First-principles data

oxygen interstitial defect in amorphous In-Ga-Zn oxide of metal composition In:Ga:Zn = 3:1:2, at a site where it rests at charge 0 as a peroxide ion, with O bonded to Zn at 2.02 Å, and O bonded to Zn at 1.93 Å, Ga at 1.98 Å, In at 2.39 Å by HSE06 (remark: a learned potential made the glass; not checked against measurements, and a related check on crystals missed; a single hole may be bound too weakly; one site in one model) -> (0/-1) charge transition level below the CBM 0.61 eV, (-1/-2) charge transition level below the CBM 1.02 eV, (0/-1) charge transition level above the VBM 1.59 eV, (-1/-2) charge transition level above the VBM 1.17 eV
interstitial hydrogen in amorphous InGaZnO4 quenched at 3 K/ps, mean over sites by HISS (remark: a learned potential made the glass; not checked against measurements) -> (+1/-1) transition level below the conduction band minimum (only hydride configurations counted for charge -1) -0.59 eV